{"compound": "amorphous Si0.5Y0.5O1.07N0.46 on GaN", "method": "r²SCAN", "remark": "a learned potential made the glass", "mass density of the insulator [g/cc]": 3.996, "electronic contribution to the insulator's dielectric constant": 3.573}
{"compound": "I-42d ZnSnP2(100) on I-42d ZnGeAs2(100), fit 2", "method": "r2SCAN+rVV10 with HSE06 band edges", "remark": "not checked against measurements", "band offset VBM(ZnSnP₂) − VBM(ZnGeAs₂) [eV]": -0.49, "band offset CBM(ZnSnP₂) − CBM(ZnGeAs₂) [eV]": 0.21}